| Compound | Symmetry | Functional | Average Bader charge of Sc [e] | Average Bader charge of Hf [e] | Average Bader charge of Pt [e] |
|---|---|---|---|---|---|
| ScHf2Pt2 | No. 127 | r2SCAN | 1.31 | 1.60 | -2.26 |